{"compound": "layered hexagonal phase of AlN with a boron cation fraction of 4.17%, constrained to stay flat", "system": "epitaxially strained to the (0001) plane of the wurtzite phase at -1% biaxial strain, single Al46B2N48 SQS", "method": "DFT-PBEsol", "remark": "not checked against measurements", "energy relative to the wurtzite film [meV per formula unit]": 465.2}
{"compound": "layered hexagonal phase of Al0.67Sc0.33N with a gallium cation fraction of 8.33%, constrained to stay flat", "system": "epitaxially strained to the (0001) plane of the wurtzite phase at -3% biaxial strain, single Al28Sc16Ga4N48 SQS", "method": "DFT (LDA)", "remark": "not checked against measurements", "energy relative to the wurtzite film [meV per formula unit]": 434.1}
{"compound": "layered hexagonal phase of AlN with a lanthanum cation fraction of 8.33%, constrained to stay flat", "system": "epitaxially strained to the (0001) plane of the wurtzite phase at +3% biaxial strain, single Al44La4N48 SQS", "method": "DFT-r2SCAN", "remark": "not checked against measurements", "energy relative to the wurtzite film [meV per formula unit]": 269.8}